Q: What does r2SCAN give for Y₈C₃Se₄S (R3̄m, #166)?
A: The nearest neighbours (Y–C) is 2.55 Å, the nearest neighbours (Y–S) is 2.72 Å and the nearest neighbours (Y–Se) is 2.82 Å.